DFT results

BCl3 adsorbed on bare rutile GeO2(110), coverage 0.93 per nm², intact by r2SCAN+rVV10 (remark: at best metastable, as a reacted form is lower in r2SCAN+rVV10) → shortest nonbonded distance from adsorbate Cl to surface Ge 2.93 Å, largest change in B-Cl bond length on adsorption -0.025 Å